DFT results

crystal, symmetry, case, functional, remark, result
MnP-type PdSi, Pnma, "neutral Si vacancy, 32-atom cell", GGA-PBE, -, DOS near EF (about ±0.4 eV) 0.266 states/eV per atom
Ag, #166, "substitutional gold impurity (Au_Ag) (site 1 of 2), 8.33% Au", AM05, -, DOS near EF (about ±0.4 eV) 0.278 states/eV per atom
B2 MgTl, -, -, PBE+D3, -, DOS near EF (about ±0.4 eV) 0.413 states/eV per atom
TiAl, #164, "niobium atom occupying a titanium lattice site (Nb_Ti), 1 in 18", GGA-PBE, -, DOS near EF (about ±0.4 eV) 0.823 states/eV per atom
MnCoSb₆, #12, -, GGA-PBE, -, DOS near EF (about ±0.4 eV) 0.403 states/eV per atom; spin polarization around the Fermi energy -76.97 %; largest local spin magnetic moment μ_spin 2.564 μB
CuCr2Se4, I41/amd, -, BLYP, "doubtful: the average over energy may be far from the value at the Fermi level itself, and can even change the other way", DOS near EF (about ±0.4 eV) 0.345 states/eV per atom
D024 HfPt₃, #194, -, optB88-vdW, -, DOS near EF (about ±0.4 eV) 0.201 states/eV per atom
TaVZr₂C₂N₂, #6, -, r²SCAN, -, DOS near EF (about ±0.4 eV) 0.432 states/eV per atom; spin polarization around the Fermi energy 13.49 %; largest local spin magnetic moment μ_spin 0.745 μB
Mn₂Al₅, #127, "zinc atom occupying a manganese lattice site (Zn_Mn), 12.5% Zn", GGA-PBEsol, -, DOS near EF (about ±0.4 eV) 0.502 states/eV per atom; spin polarization around the Fermi energy -14.18 %; total spin magnetic moment of the cell 12.18 μB; largest local spin magnetic moment μ_spin 2.018 μB
Mn₂FeSi, #225, "neutral manganese-on-silicon antisite (Mn_Si), 32-atom cell", TPSS, not the ground state; doubtful, DOS near EF (about ±0.4 eV) 0.899 states/eV per atom; spin polarization around the Fermi energy 19.10 %; total spin magnetic moment of the cell 15.91 μB; largest local spin magnetic moment μ_spin 2.045 μB
ordered In₀.₅Ga₀.₅As₀.₅Sb₀.₅, #156, -, GGA-PBE, -, DOS near EF (about ±0.4 eV) 0.123 states/eV per atom
TaNb₂N₃, #187, -, TPSS, -, DOS near EF (about ±0.4 eV) 0.100 states/eV per atom